DFT results

## TiN(111)/m-HfO2(001)/TiN(111) stack with an interstitial H, interface #1, 0.9 Å from the electrode's outermost atomic layer, 6.3×10¹³/cm²
r2SCAN meta-GGA results
remark: one site in one model
Bader charge transfer from defect to electrode, in electrons gained by the electrode: -0.52
shortest bond length of the H atom, to Ti: 1.95 Å
atoms-in-molecules (AIM) net charge on the hydrogen atom: -0.70 e